{"formula": "otherwise clean GaAs(110) surface", "case": "reaction C2H5* + H* → C2H6(g) (recombinative desorption) at two bonded surface atoms (Ga-C2H5 and As-H), 1.35 nm² cell", "xc": "r2SCAN+rVV10", "remark": "not checked against measurements", "reaction energy including product desorption [eV]": -0.13, "ΔE_rxn (adsorbed products, before desorption) [eV]": -0.39, "E_des of the gaseous product [eV]": 0.26}